Calculated properties

DFT (PBE) predicts that tetragonal NbNiSi (space group P4/nmm) has an atomic volume of 15 Å³ per atom.